Calculated properties

crystal  space group  system  method  remark  result
Co(CO)$_3$(NO)(a) → Co(CO)$_3$(a) + NO(a) on Si-terminated CoSi$_2$(111) with 5.4 adsorbed CH$_3$ per nm²  -  simulation cell of 1.12 nm² in the surface plane  RPBE//rev-vdW-DF2  the surface itself rearranges; the clean surface's value is doubtful; it binds differently on the clean surface  energy of the transition state less that on the clean surface, both relative to the gas 0.11 eV
amorphous SnO$_2$ containing an H_i defect  -  +1 charge, hydroxyl H on an O linked to Sn at 2.04, 2.17 Å, next O at 2.12 Å from H  r²SCAN  a learned potential made the glass; this method's wavenumbers just missed their lab check  harmonic O-H stretch wavenumber 3534 cm-1; O-H bond length 0.978 Å; Bader charge of H 0.61 e
R3m γ-InSe with 6.25% P_Se (P concentration 1.1×10²¹ cm⁻³)  -  bulk layered, fixed cell of the undoped crystal (r2SCAN+rVV10), periodic neutral dopants, lower-half site (along z) with 3 In nearest neighbors, 3m site, SOC excluded  r²SCAN on r²SCAN+rVV10 geometries  not checked against measurements; another form is close in energy, and other methods may prefer it  dopant scattering potential for holes (rms matrix element times cell volume, between states 0.37 Å⁻¹ apart and 0.61 eV from the band edge) 210 eV Å³
α-cristobalite SiO$_2$(101) at 4.9 NH$_2$/nm²  -  etch step (*O)3SiF + HF(g) + NH3(g) → (*O)2SiF2 + *OH + NH3(g) (HF breaking the Si-O back bond, with NH3 as the proton's relay), periodic slab with a lateral area of 1.63 nm²  rev-vdW-DF2//r²SCAN+rVV10  r2SCAN+rVV10 missed its lab check on barriers; a better way to the gas may need less; the surface is metastable, as it has a lower form  overall barrier (largest rise from any state to a later one, desorption included) 1.29 eV
amorphous In-Ga-Zn-O (In:Ga:Zn = 1:1:4)  -  Zn atom (bonded to 4 O; 3.39 Å from the defect) at an O vacancy (charge +2; the missing O was bonded to 1 Ga and 2 Zn; nearest metals Zn at 2.1 Å, Zn at 2.3 Å, Ga at 2.9 Å, Zn at 3.1 Å and Zn at 3.2 Å)  LAK on r²SCAN geometries  such values missed their lab check; a learned potential made the glass  quadrupole coupling C_Q of ⁶⁷Zn 21.0 MHz
HfZrO4  Pc  Sc on Hf's site, polar orthorhombic phase, Hf and Zr in alternate (001) planes, charge 0, spin 1/2, about C1 symmetry, nucleus: O with 1 Sc at 2.16 Å, 1 Hf at 2.25 Å and 1 Zr at 2.27 Å, with the most spin  HSE  a lower, rearranged state exists  net p spin on the atom (in its PAW sphere) 0.662 electrons
amorphous In-Ga-Zn-O (In:Ga:Zn = 3:1:2)  -  In atom (bonded to 4 O; to 5 O without the defect; 2.27 Å from the defect) at an O vacancy (charge 0; the missing O was bonded to 3 In; nearest metals In at 1.9 Å, In at 1.9 Å, In at 2.3 Å, Zn at 3.5 Å and Zn at 3.5 Å)  r²SCAN  such values missed their lab check, which had only other elements; a learned potential made the glass  quadrupole coupling C_Q of ¹¹⁵In -167 MHz; field-gradient asymmetry η 0.65
fluorinated anatase TiO2(101), with 5.2 terminal F and 5.2 bridging F per nm²  -  O atom (bonded to H and C, and to Ti of the surface; donating an H bond to F) of intact adsorbed iPrOH, coverage 0.86 per nm²  r²SCAN ΔSCF on r²SCAN+rVV10 geometries  its lab check passed, but had no case like this  core-level O 1s binding energy (from the vacuum level of the adsorbate-free surface, calibrated to one measured line) 539.43 eV; core-level O 1s binding-energy shift (relative to the substrate's own line) 2.09 eV; initial-state part of the O 1s shift (relative to the substrate's own line) 0.38 eV; final-state (screening) part of the O 1s shift (relative to the substrate's own line) 1.71 eV
zircon-type ZrSiO$_4$  -  Ru replacing Si, each chemical potential set to the energy per atom of the pure element  HSE  a hybrid suits this metal reservoir poorly; not checked against measurements  formation energy with Fermi level in mid gap 8.43 eV; most stable charge with Fermi level in mid gap 0.00 e; formation energy with Fermi level at valence band top (charge +2) 4.68 eV; formation energy with Fermi level at valence band top (charge +1) 6.01 eV; formation energy with Fermi level at valence band top (charge 0) 8.43 eV; formation energy with Fermi level at valence band top (charge -1) 12.10 eV
interstitial Sn in amorphous Ta$_3$N$_5$  -  for q = +2, averaged over cells with only the lowest-energy site of each counted  r²SCAN  this method missed its lab check; a learned potential made the glass  distance from Sn to its nearest atom 2.21 Å
pristine wurtzite ZnO(10$\bar{1}$0)  -  Cl atom (in Cl3Si; bonded to Si; Cl-Si 2.07 Å; one of 2 alike) of the adsorbed product of the step Si2Cl6 → SiCl3* + SiCl3* (SiCl3 = trichlorosilyl), surface concentration Γ = 0.75 nm⁻²  PBEsol ΔSCF on r²SCAN+rVV10 geometries  not checked against measurements; the product may have lower forms  core-level Cl 2p3/2 binding-energy shift (relative to Cl bonded to Si in gaseous Si2Cl6) -1.91 eV
amorphous In-Ga-Zn-O (In:Ga:Zn = 10:1:1)  -  In atom (bonded to 6 O; 3.78 Å from the defect) at interstitial H (charge -1; as a hydroxyl; nearest metals In at 2.7 Å, In at 2.8 Å, Zn at 2.9 Å, In at 3.2 Å and In at 3.3 Å)  HSE06 on r²SCAN geometries  such values missed their lab check, which had only other elements; a learned potential made the glass; it may ionize in a larger cell; metals trap two of the electrons, and in HSE06 such forms are almost never as stable as charge +1  quadrupole coupling C_Q of ¹¹⁵In -338 MHz
pristine NiAl(110)  -  ordered monolayer of the amine C12H27N (R-NH2 → RNH2*, R = dodecyl), 4.33 molecules/nm², 1 per cell  rev-vdW-DF2  not checked against measurements  reaction energy per molecule (from the uncoated surface and the gas, negative if favourable) -1.70 eV; reaction energy per area (from the uncoated surface and the gas, negative if favourable) -7.4 eV/nm²; work function of the uncoated surface 4.95 eV
amorphous In-Ga-Zn-O (In:Ga:Zn = 5:1:6)  -  In atom (bonded to 6 O; 3.97 Å from the defect) at interstitial H (charge -1; as H on metal; nearest metals Zn at 1.7 Å, Zn at 1.9 Å, In at 2.3 Å, Zn at 2.5 Å and Zn at 3.1 Å)  r²SCAN  such values missed their lab check, which had only other elements; a learned potential made the glass; usually not the lowest form at this charge; includes a lasting rearrangement of the glass  quadrupole coupling C_Q of ¹¹⁵In 153 MHz; field-gradient asymmetry η 0.40
gas-phase protolysis Ru(acac)3 + HCl → Ru(acac)2Cl + Hacac  -  Hacac: acetylacetone (enol), acac: acetylacetonate  ωB97X-D3(BJ)  -  reaction entropy at 298 K and 1 bar 58.0 J/(mol K); zero-point contribution to the reaction enthalpy 9.6 kJ/mol
amorphous indium zinc oxide with an atomic In:Zn ratio of 1:3  -  In atom (with a share of the trapped electrons; neighbours O at 2.16, 2.19 and 2.40 Å; H at 2.00 Å; nearest metal In at 2.84 Å; 1.63 Å from the defect) at an O vacancy holding one H (charge -1; as H on metal; the missing O was bonded to 3 In and 1 Zn; nearest metals In at 1.6 Å, In at 2.0 Å, Zn at 2.3 Å, In at 2.7 Å and In at 3.6 Å)  r²SCAN  not checked against measurements; a learned potential made the glass; it may ionize in a larger cell; metals trap two of the electrons, and in HSE06 such forms are almost never as stable as charge +1; without the cell's charged background, about 0.2 eV higher per unit of positive charge; with the core hole its sign may differ  initial-state In 1s binding-energy shift (relative to its element's mean in the defect-free film) 0.18 eV; initial-state In 1s binding-energy shift (relative to the same atom without the defect) 0.20 eV